* Cu in place of one Si atom in the top plane of the Si-terminated hexagonal MoSi2(10-11) surface: r2SCAN+rVV10 on rescaled rev-vdW-DF2 geometries (remark: the same calculation in rev-vdW-DF2 missed its lab check on pure metals) substitution energy of Cu for Si relative to bulk Cu and bulk Si 1.28 eV, segregation energy relative to the equivalent site 4.5 Å below the surface (negative if this site is favored) 0.10 eV
* Ru_Ni defect 1.7 Å beneath the Ni/Si-terminated (111) surface of NiSi, lattice parameters b < a < c: BEEF-vdW on rescaled rev-vdW-DF2 geometries (remark: the same calculation in rev-vdW-DF2 missed its lab check on pure metals) substitution energy ΔE_sub (Ru source: solid Ru, Ni sink: bulk ferromagnetic Ni) -0.16 eV, segregation energy relative to the equivalent site 4.0 Å below the surface (negative if this site is favored) -0.18 eV
* single arsenic solute atom on a substitutional site 1.4 Å below the (100) surface of molybdenum: r2SCAN+rVV10 on rescaled rev-vdW-DF2 geometries (remark: the same calculation in rev-vdW-DF2 missed its lab check on pure metals) ΔE for host + AsH3(g) → host with As in place of one Mo + 3/2 H2(g) + Mo(s) -0.13 eV, segregation energy relative to the equivalent site 4.6 Å below the surface (negative if this site is favored) -0.23 eV
* W in place of one Rh atom 5.2 Å below the Rh(110) surface: BEEF-vdW on rescaled rev-vdW-DF2 geometries (remark: the same calculation in rev-vdW-DF2 missed its lab check on pure metals) substitution energy of W for Rh relative to bulk W and bulk Rh -1.05 eV